DFT results

Calculations on hexagonal YNi2Al3 [P6/mmm] (ε_biax = -1.5% in the (11-20) plane) with PET-OMat-S (machine-learned potential) yield an energy difference ΔE with respect to the unstrained lattice of 4.990 meV/atom and a mean in-plane stress (negative in compression) of -3.441 GPa. With MACE-MPA-0 (machine-learned potential), we obtain for orthorhombic Mn2Fe3 [Fmmm] (ε_biax = -2.4% in the (001) plane) an energy difference ΔE with respect to the unstrained lattice of 11.53 meV/atom and a mean in-plane stress (negative in compression) of -7.477 GPa. Calculations on WO3 [P4/nmm] (-3% biaxial strain in the (110) plane) with SevenNet-l3i5 (machine-learned potential) yield an energy difference ΔE with respect to the unstrained lattice of 47.44 meV/atom and a mean in-plane stress (negative in compression) of -19.48 GPa. Calculations on Nb2WMoS8 [Pmm2] (+3% uniaxial strain along [100], other dimensions held) with PBE+D3(BJ) yield an energy difference ΔE with respect to the unstrained lattice of 9.837 meV/atom and a tension-positive uniaxial stress of 5.680 GPa. Calculations on β-disilver telluride (ε_biax = +0.8% in the (010) plane) with DFT-r2SCAN yield an energy difference ΔE with respect to the unstrained lattice of 0.887 meV/atom and a mean in-plane stress (negative in compression) of 0.775 GPa. With PET-OMAD-S (machine-learned potential), we obtain for AgAuCuSn [P3m1] (-2% biaxial strain in the (0001) plane) an energy difference ΔE with respect to the unstrained lattice of 6.142 meV/atom and a mean in-plane stress (negative in compression) of -2.477 GPa. With PET-MAD-S 1.6 (machine-learned potential), we obtain for ZrTaWSi6 [P2] (+1.5% uniaxial strain along [010], other dimensions held) an energy difference ΔE with respect to the unstrained lattice of 3.604 meV/atom and a tension-positive uniaxial stress of 5.222 GPa. Calculations on trigonal InGa5As6 [P3m1] (uniaxial [0001] strain of -2%) with DFT-r2SCAN yield an energy difference ΔE with respect to the unstrained lattice of 4.498 meV/atom and a tension-positive uniaxial stress of -3.060 GPa.